Simulation summary

HSE06 predicts that Cd substituting for Al in AuCu2AlS4 [I-42m] (1 in 4) has a substitutional energy of 2.5 eV.
mBEEF gives Au substituting for Ag in AgCoRu6 [P4/mmm] (1 of 4 replaced) (remark: doubtful: it includes the strain energy of another functional's geometry) a substitutional energy of -1.0 eV.
r2SCAN gives Pb substituting for Sn in Cu3Au-type Pt3Sn (1 of 8 replaced) a substitutional energy of 1.1 eV.
r2SCAN predicts that Ga substituting for Cd in chalcopyrite cadmium tin arsenide [I-42d] (1 of 8 replaced) (remark: doubtful) has a substitutional energy of 0.2 eV.
r2SCAN gives Co substituting for Pt in AuLa2PtZn4 [Amm2] (1 of 4 replaced) a substitutional energy of 2.5 eV.
AM05 predicts that Al substituting for Ti in ilmenite NiTiO3 [R-3] (1 in 8) (remark: not the ground state; doubtful: it includes the strain energy of another functional's geometry) has a substitutional energy of 2.0 eV.
r2SCAN predicts that P substituting for S (site 3 of 3) in Sc8Se3S4 [C2/m] (1 in 8) has a substitutional energy of 0.6 eV.
PBEsol gives Cd substituting for Zn in Cu2ZnSnS4 [Pmn21] (1 in 4) a substitutional energy of 0.4 eV.
r2SCAN gives Hf substituting for Nb in Al3Nb2Pd [P6_3/mmc] (1 of 12 replaced) a substitutional energy of -0.1 eV.
BEEF-vdW gives S substituting for N (site 1 of 2) in Sc10Ge4N3 [I4/mmm] (1 in 6) (remark: doubtful: it includes the strain energy of another functional's geometry) a substitutional energy of 2.5 eV.
r²SCAN+D3(BJ) gives Sc substituting for Zn in chalcopyrite zinc tin phosphide [I-42d] (1 of 10 replaced) a substitutional energy of -0.1 eV.
optPBE-vdW gives Lu substituting for Sc in LaSc2Zn [P4/mmm] (1 of 16 replaced) (remark: doubtful: it includes the strain energy of another functional's geometry) a substitutional energy of 0.0 eV.
MACE-MPA-0 (machine-learned potential) predicts that O substituting for N (next to 2 Hf, 2 Ti and 2 Zr) in HfN2TiZr2 [Amm2] (1 of 8 replaced) has a substitutional energy of -1.6 eV.
rev-vdW-DF2 gives Lu substituting for Y in In3NiRh2Y3 [P31m] (1 of 9 replaced) (remark: doubtful: it includes the strain energy of another functional's geometry) a substitutional energy of 0.1 eV.
LDA gives Cd substituting for Al (next to 10 Al and 2 Si) in Al8Si [I4/mmm] (1 of 64 replaced) (remark: doubtful: it includes the strain energy of another functional's geometry) a substitutional energy of 0.7 eV.
HSE06 gives Hg substituting for In in AgCl6InLi2 [R3] (1 of 4 replaced) a substitutional energy of 3.7 eV.
LDA predicts that Hf substituting for Ag in phi-AgIn2 (1 of 8 replaced) (remark: doubtful: it includes the strain energy of another functional's geometry) has a substitutional energy of 0.3 eV.
MACE-MPA-0 (machine-learned potential) predicts that Ni substituting for Rh (next to 8 Rh and 4 Ru) in Ru4Rh5 [I4/mmm] (1 in 15) has a substitutional energy of 0.4 eV.
LDA predicts that Pb substituting for In in AlIn3O8Zn2 [R-3m] (1 of 6 replaced) (remark: doubtful: it includes the strain energy of another functional's geometry) has a substitutional energy of 2.6 eV.
PBEsol predicts that Sc substituting for Hf (8-fold site) in Ge3Hf5 [P6_3/mcm] (1 of 20 replaced) has a substitutional energy of -0.2 eV.
rev-vdW-DF2 predicts that Te substituting for S (site 2 of 3) in PdNb2S6 [C2/m] (1 in 18) (remark: doubtful: it includes the strain energy of another functional's geometry) has a substitutional energy of 1.2 eV.
PBEsol gives I substituting for Te (site 3 of 3) in MgTe3Zn2 [Cc] (1 of 18 replaced) a substitutional energy of 1.2 eV.
r²SCAN+rVV10 predicts that Zn substituting for Mg in Ba2MgRuO6 [Fm-3m] (1 in 4) (remark: not the ground state) has a substitutional energy of 3.0 eV.
LDA predicts that Ge substituting for Al (next to 2 Ag and 10 Al) in Ag5Al6 [C2/m] (1 of 18 replaced) (remark: doubtful: it includes the strain energy of another functional's geometry) has a substitutional energy of 0.3 eV.
PBEsol predicts that P substituting for N (site 3 of 6) in AlIn3N8Sc4 [Pmm2] (1 of 16 replaced) has a substitutional energy of 3.1 eV.
r2SCAN gives Si substituting for As (site 1 of 2) in AsNbPTa [Cc] (1 of 8 replaced) a substitutional energy of 1.0 eV.
HSE06 predicts that Ag substituting for Mo in MoTa2W [F-43m] (1 of 8 replaced) (remark: doubtful) has a substitutional energy of 2.4 eV.
PBEsol gives As substituting for Ge (site 1 of 5) in Sn3Si3CGe5 [Cm] (1 in 15) a substitutional energy of 0.1 eV.
r²SCAN+D3(BJ) predicts that H substituting for O in α-tellurium dioxide [P4_12_12] (1 of 16 replaced) (remark: doubtful: it includes the strain energy of another functional's geometry) has a substitutional energy of 3.5 eV.
PBEsol gives P substituting for S (site 2 of 3) in Cr5S8 [C2/m] (1 of 16 replaced) (remark: not the ground state) a substitutional energy of 1.2 eV.
MACE-MPA-0+D3(BJ) (machine-learned potential) gives Sc substituting for Cd in chalcopyrite CdSiAs2 [I-42d] (1 in 8) a substitutional energy of -1.3 eV.
PBEsol gives Fe substituting for Ge in Ti5Ge3 [P63/mcm] (1 in 12) a substitutional energy of 2.0 eV.